## LiZnSb in F-43m, Si substituting for Sb, 1 in 8
HSE03 results
computed largest energy gap near the Fermi level: 0.997 eV
computed highest occupied to lowest unoccupied eigenvalue gap: 0.000 eV